First-principles data

Within r2SCAN+rVV10, one Ne atom on free-standing graphene with a four-atom hole (one C and its three neighbours) is found to have a ZPE correction (permeation TS minus free-gas reference) of 0.050 eV.